Computed values

BiSbTe$_3$ (P2/m, no. 10), substitutional Y impurity at the Bi site, atomically ordered alloy
functional: r2SCAN+rVV10
Q$_{Bader}$(Y), q = 0: 1.83 e